1. Ba7SiO4(BO3)3Br in P6_3mc, no. 186: r²SCAN shifted to the HSE06 gap onset of direct absorption at 1 per μm 6.12 eV, computed onset above band gap 0.10 eV, onset of direct absorption at 10 per μm 6.98 eV, direct absorption at 589 nm 0.00 per μm, efficiency of an ideal solar cell 0.5 μm thick by direct absorption 0.0 %
2. LaIO5 in C2/c: r²SCAN shifted to the HSE06 gap onset of direct absorption at 1 per μm 4.08 eV, computed onset above band gap 1.05 eV, onset of direct absorption at 10 per μm 4.74 eV, direct absorption at 589 nm 0.00 per μm, efficiency of an ideal solar cell 0.5 μm thick by direct absorption 0.1 %
3. C17H18O3S in P-1, no. 2: r²SCAN+rVV10 shifted to the HSE06 gap onset of direct absorption at 1 per μm 4.53 eV, computed onset above band gap 0.02 eV, onset of direct absorption at 10 per μm 4.82 eV, direct absorption at 589 nm 0.00 per μm, efficiency of an ideal solar cell 0.5 μm thick by direct absorption 0.0 %
4. Cs3As2F9 in P-3m1, no. 164: r²SCAN shifted to the HSE06 gap onset of direct absorption at 1 per μm 4.89 eV, computed onset above band gap 0.09 eV, onset of direct absorption at 10 per μm 5.00 eV, direct absorption at 589 nm 0.00 per μm, efficiency of an ideal solar cell 0.5 μm thick by direct absorption 0.0 %
5. SrTa2O3(PO4)2 in R-3m, no. 166: r²SCAN shifted to the HSE06 gap onset of direct absorption at 1 per μm 4.53 eV, computed onset above band gap 0.30 eV, onset of direct absorption at 10 per μm 4.94 eV, direct absorption at 589 nm 0.00 per μm, efficiency of an ideal solar cell 0.5 μm thick by direct absorption 0.0 %
6. Cs2SrI2Cl2 in I4/mmm, no. 139: r²SCAN+rVV10 shifted to the HSE06 gap onset of direct absorption at 1 per μm 5.31 eV, computed onset above band gap 0.04 eV, onset of direct absorption at 10 per μm 5.85 eV, direct absorption at 589 nm 0.00 per μm, efficiency of an ideal solar cell 0.5 μm thick by direct absorption 0.0 %
7. C30H22Cl2N2O4Pt in P-1, no. 2: r²SCAN+rVV10 shifted to the HSE06 gap onset of direct absorption at 1 per μm 3.72 eV, computed onset above band gap 0.47 eV, onset of direct absorption at 10 per μm 4.04 eV, direct absorption at 589 nm 0.00 per μm, efficiency of an ideal solar cell 0.5 μm thick by direct absorption 0.8 %
8. Cs2TlInCl4 in P2/m: r²SCAN+rVV10 shifted to the HSE06 gap onset of direct absorption at 1 per μm 4.05 eV, computed onset above band gap 0.47 eV, onset of direct absorption at 10 per μm 4.49 eV, direct absorption at 589 nm 0.00 per μm, efficiency of an ideal solar cell 0.5 μm thick by direct absorption 0.1 %
9. MgGa2SiN4 in I-42m: r²SCAN shifted to the HSE06 gap onset of direct absorption at 1 per μm 4.41 eV, computed onset above band gap 0.22 eV, onset of direct absorption at 10 per μm 5.17 eV, direct absorption at 589 nm 0.00 per μm, efficiency of an ideal solar cell 0.5 μm thick by direct absorption 0.0 %
10. Li2Mn(HPO4)(PO4) in P2_1, no. 4: r²SCAN+U shifted to the HSE06 gap onset of direct absorption at 1 per μm 3.42 eV, computed onset above band gap 0.03 eV, onset of direct absorption at 10 per μm 4.09 eV, direct absorption at 589 nm 0.00 per μm, efficiency of an ideal solar cell 0.5 μm thick by direct absorption 1.1 %
11. LiAgPb2Br6 in R3: r²SCAN shifted to the HSE06 gap + SOC onset of direct absorption at 1 per μm 3.19 eV, computed onset above band gap 0.03 eV, onset of direct absorption at 10 per μm 3.45 eV, direct absorption at 589 nm 0.00 per μm, efficiency of an ideal solar cell 0.5 μm thick by direct absorption 2.8 %
12. Ba2Tb2Cu2Ti2O11 in P4/mmm, no. 123: r²SCAN shifted to the HSE06 gap (remark: 4f levels left out) onset of direct absorption at 1 per μm 3.39 eV, computed onset above band gap 0.62 eV, onset of direct absorption at 10 per μm 3.44 eV, direct absorption at 589 nm 0.00 per μm, efficiency of an ideal solar cell 0.5 μm thick by direct absorption 1.4 %
13. C18H24F12N8NiP2 in P-1: r²SCAN+rVV10 shifted to the HSE06 gap onset of direct absorption at 1 per μm 4.28 eV, computed onset above band gap 0.00 eV, onset of direct absorption at 10 per μm 4.49 eV, direct absorption at 589 nm 0.00 per μm, efficiency of an ideal solar cell 0.5 μm thick by direct absorption 0.0 %
14. InF2 in C2/m: r²SCAN shifted to the HSE06 gap onset of direct absorption at 1 per μm 3.46 eV, computed onset above band gap 0.16 eV, onset of direct absorption at 10 per μm 4.04 eV, direct absorption at 589 nm 0.00 per μm, efficiency of an ideal solar cell 0.5 μm thick by direct absorption 1.3 %
15. C12H32Br2CoO10 in P-1, no. 2: r²SCAN+rVV10 shifted to the HSE06 gap onset of direct absorption at 1 per μm 6.47 eV, computed onset above band gap 1.60 eV, onset of direct absorption at 10 per μm 8.10 eV, direct absorption at 589 nm 0.00 per μm, efficiency of an ideal solar cell 0.5 μm thick by direct absorption 0.0 %
16. SnTaV3O12 in R3c, no. 161: r²SCAN shifted to the HSE06 gap onset of direct absorption at 1 per μm 4.18 eV, computed onset above band gap 0.15 eV, onset of direct absorption at 10 per μm 4.62 eV, direct absorption at 589 nm 0.00 per μm, efficiency of an ideal solar cell 0.5 μm thick by direct absorption 0.0 %